dissociation of adsorbed CH2N into adsorbed CH2 and N on Mo(321) by RPBE//rev-vdW-DF2 (remark: not checked against measurements) => reaction energy (each species adsorbed separately) -0.35 eV
the reaction CHOH* → CH* + OH* on Ru(10-15) by RPBE//rev-vdW-DF2 (remark: not checked against measurements) => reaction energy (each species adsorbed separately) -1.28 eV